First-principles data

[HSE06 hybrid DFT] monoclinic Al10BeZn5MgGeO24 (Cm): calculated E_gap = 5.76 eV
[r2SCAN meta-GGA] WSi2N4 (R-3m): formation energy from the elements = -1.10 eV atom⁻¹
[r2SCAN meta-GGA] tetragonal W3Ni2MgBa6O18 (I4/mmm): formation energy from the elements = -2.75 eV atom⁻¹
[QSGW] Na3TlLa4Se8 (R-3m): calculated E_gap = 2.67 eV
[r2SCAN meta-GGA] hexagonal niobium pentoxide (Nb2O5) (P64): formation energy from the elements = -2.78 eV atom⁻¹ [experiment: Nb2O5 (high-temperature form, P2/m): formation enthalpy -454 kcal/mol (298 K)]
[r2SCAN meta-GGA] rhombohedral Th2N (R-3m) (remark: the magnetic order is undecided): total magnetic moment per atom = 0.24 μ_B/atom
[HSE06 hybrid DFT] Ca3Al3NbSi2O14 (P321): calculated smallest direct band-gap energy Eg,dir = 5.78 eV, D_calc = 3.49 g/cc, formation energy with respect to competing phases = 4 meV/atom
[r2SCAN meta-GGA] Ce3BiGe4O16 (C2) (remark: the magnetic order is undecided): total magnetic moment per atom = 0.03 μ_B/atom
[r2SCAN meta-GGA] triclinic VZr6GdO16 (P1): calculated smallest direct band-gap energy Eg,dir = 2.36 eV
[r2SCAN meta-GGA] orthorhombic InBa2LiTe3 (Cmce): formation energy from the elements = -1.43 eV atom⁻¹
[r2SCAN meta-GGA] orthorhombic ZnMg23Sb4As4N8 (Pmm2): total magnetic moment per atom = 0.00 μ_B/atom
[r2SCAN+rVV10] B2AsP (I-42d), (001) surface: surface energy = 2.23 J m-2